Computed values

We ran rev-vdW-DF2 on BH2 adsorbed on the Rh(111) surface precovered with 11.9 × 10^14 F atoms/cm² (supercell area of 1.01 nm²) and found that its nearest-neighbour B_ads–Rh_surf distance is 2.09 Å, its nearest-neighbour H_ads–Rh_surf distance is 1.67 Å and its d_max(B-H) within the adsorbate is 1.42 Å.